Simulation summary

Calculations on CFO on Ru(0001) with 9.8 preadsorbed O atoms per nm² (slab area 1.02 × 10⁻¹⁴ cm² per cell) with RPBE//rev-vdW-DF2 (remark: the same calculation in rev-vdW-DF2 missed its lab check on clean surfaces) yield a formation energy referenced to gas-phase H2O, CH4, HF and H2 of 2.97 eV.

With RPBE//rev-vdW-DF2, we obtain for cyclo-CH(SiI)CHCHCHCH adsorbed on the Co/Si-terminated CoSi2(110) surface (remark: the same calculation in rev-vdW-DF2 missed its lab check) a formation energy referenced to gas-phase HI, SiH4, CH4 and H2 of 5.78 eV.

Calculations on NiN/Ni2Al3(10-11) (Al-terminated) with RPBE//rev-vdW-DF2 (remark: the same calculation in rev-vdW-DF2 missed its lab check) yield an energy of formation from Ni(s), NH3(g) and H2(g) of 0.61 eV.

Calculations on In on P's site near the interface of pseudomorphic In0.5Ga0.5As on InP(001) (8.1 Å into the InP from interface 1, at a site bonded to 4 In, Fermi level at the VBM of In0.5Ga0.5As, against tetragonal In and black P) with DFT-r2SCAN (remark: one site in one model; not converged with the cell's size; not checked against measurements) yield a ΔHf (q = +2) of 3.15 eV.

With DFT-HSE06, we obtain for a vacant C site near the interface of Al2O3 on 4H-SiC(0001) (1.4 Å into the 4H-SiC from interface 1, the Si face, (0001), of 4H-SiC against Al2O3, at a site bonded to 4 Si, Fermi level at the VBM of 4H-SiC, against graphite) (remark: one site in one model; the defect moves or rebonds away from this site; not converged with the cell's size; not checked against measurements) a ΔHf (q = +4) of -0.01 eV and a ΔHf (q = +3) of 0.33 eV.

With DFT-HSE06, we obtain for interstitial H in amorphous In-Al-Zn oxide (In:Al:Zn = 3:1:2) (mean over sites, Fermi level at the conduction band minimum, against ½H2) (remark: a learned potential made the glass; not checked against measurements) a charged-state formation energy (q = +1) of -0.73 eV and a defect formation energy ΔEf(q = -1) with q = -1 limited to hydride geometries of 1.10 eV.

With DFT-r2SCAN, we obtain for N on O's site in amorphous In-Ga oxide (In:Ga = 1:5) (mean over sites, Fermi level at the conduction band minimum, against ½N2 and ½O2) (remark: a learned potential made the glass; not checked against measurements, and a related check on crystals missed; a single hole may be bound too weakly) a charged-state formation energy (q = 0) of 4.50 eV.

With RPBE//rev-vdW-DF2, we obtain for SiH3(ads) on NbSi2(10-12) with Si termination and a precoverage of 13.7 Si/nm² (slab area 1.53 × 10⁻¹⁴ cm² per cell) (remark: the same calculation in rev-vdW-DF2 missed its lab check on clean surfaces; the layer has a lower arrangement that the search missed) a formation energy ΔEf with respect to gaseous SiH4 and H2 of -0.37 eV and a ΔΔE_ads vs. clean surface (positive = weaker binding) of 0.04 eV.

Calculations on SiH3(ads) on Mo3Si(110) with Si termination and a precoverage of 17.7 Si/nm² (slab area 1.35 × 10⁻¹⁴ cm² per cell) with rev-vdW-DF2 (remark: this method missed its lab check on clean surfaces; the search may have missed a lower arrangement of the layer) yield a formation energy ΔEf with respect to gaseous SiH4 and H2 of -0.54 eV and a ΔΔE_ads vs. clean surface (positive = weaker binding) of 0.64 eV.

With rev-vdW-DF2, we obtain for Zr(CH3O)(MeCp)2(CH2) adsorbed on Al-terminated D023-ZrAl3(110) (remark: this method missed its lab check) a formation energy relative to Zr(s), CH4(g), H2O(g) and H2(g) of 9.46 eV.

Calculations on CH3CHI on Ir(111) with 11.6 preadsorbed F atoms per nm² (slab area 1.03 × 10⁻¹⁴ cm² per cell) with rev-vdW-DF2 (remark: this method missed its lab check on clean surfaces) yield a formation energy (gas-phase references: CH4, HI, H2) of -0.80 eV.

Calculations on Hf(N(CH3)2)2Cp(NH) adsorbed on Hf/N-terminated HfN(100) with r2SCAN+rVV10//rev-vdW-DF2 (remark: the same calculation in rev-vdW-DF2 missed its lab check) yield a formation energy relative to Hf(s), CH4(g), NH3(g) and H2(g) of 3.88 eV.

With r2SCAN+rVV10//rev-vdW-DF2, we obtain for SiH2CH3 adsorbed on Si-terminated tetragonal MoSi2(112) precovered with 16.9 F per nm² (1.24 nm² cell) (remark: the same calculation in rev-vdW-DF2 missed its lab check on clean surfaces; the surface itself rearranges; the layer rearranges into a higher form than its reference, and a lower one may exist; an adsorbed state may be short-lived; the layer has a lower arrangement that the search missed; may include a further rebuilding of the surface) a formation energy (gas-phase references: CH4, SiH4, H2) of 0.47 eV and a ΔΔE_ads vs. clean surface (positive = weaker binding) of 1.14 eV.

With optB88-vdW//rev-vdW-DF2, we obtain for HCO adsorbed on Rh(111) precovered with 9.9 F per nm² (1.01 nm² cell) (remark: the same calculation in rev-vdW-DF2 missed its lab check on clean surfaces) a formation energy (gas-phase references: CH4, H2O, H2) of 1.39 eV.

With DFT-HSE06, we obtain for oxygen interstitial near the heterointerface of an amorphous HfO2 film on amorphous InGaZn4O7 (d = 0.5 Å from interface 1 into a-InGaZn4O7, bonding: 2 O (q = +2), 2 Hf + 1 Zn (q = -2), EF = VBM of a-InGaZn4O7, reference: molecular O2) (remark: one site in one model; the defect moves or rebonds away from this site; not checked against measurements) a ΔHf (q = 0) of 0.48 eV and a ΔHf (q = -1) of 2.67 eV.

With DFT-r2SCAN, we obtain for sodium interstitial near the heterointerface of an amorphous Al2O3 film on amorphous InGaZn4O7 (1.4 Å into the amorphous Al2O3 from interface 1, bonded to 6 O at charge +1, Fermi level at the VBM of amorphous InGaZn4O7, against bcc Na) (remark: one site in one model; not checked against measurements) a ΔHf (q = +1) of -2.59 eV.